{"compound": "Y2SSe2", "space_group": "Immm", "system": "+3% biaxial strain in the (100) plane", "method": "r²SCAN", "longest Y–neighbour distance in the first coordination sphere [angstrom]": 2.945, "lattice strain Δd/d0 of the (100) planes [%]": -0.938}
{"compound": "rhombohedral F6Ge4S", "space_group": "#146", "system": "pressure: 4.5 GPa", "method": "r2SCAN+D3(BJ)", "length of lattice vector a [angstrom]": 8.087, "unit-cell parameter c [angstrom]": 8.776, "ρ_calc [g/cm^3]": 4.375, "mean nearest-neighbour (NN) spacing [angstrom]": 1.932, "min. Ge–1NN distance [angstrom]": 1.839, "longest Ge–neighbour distance in the first coordination sphere [angstrom]": 2.030}
{"compound": "orthorhombic Al2In2NP3", "space_group": "#25", "method": "rVV10", "remark": "without LO-TO splitting", "maximum zone-center phonon frequency (no LO-TO splitting) [cm-1]": 613}
{"compound": "Li2AuCu3", "space_group": "P4/mmm", "system": "on the lattice of Pd2AuCu3", "method": "LDA", "electronic DOS in a window of about ±0.2 eV centered on the Fermi energy [states/eV per atom]": 0.313}